Computed values

α-cristobalite SiO2(101) with 4.9 single silanols per nm², reaction O-H* + MoOCl4 → O-MoOCl3* + HCl, 1.63 nm² cell, gas at 10 Pa
functional: transition-state theory on rev-vdW-DF2//r2SCAN+rVV10
remark: this method missed its lab check on sticking probabilities; a lower path may exist
Arrhenius activation energy of the reaction from the adsorbed state (250 °C): 0.60 eV
log10 of the rate constant of the reaction from the adsorbed state in s⁻¹ (250 °C): 7.1
log10 of the reverse rate constant in s⁻¹ (250 °C): 8.1
log10 of the reaction probability per collision (250 °C): -4.0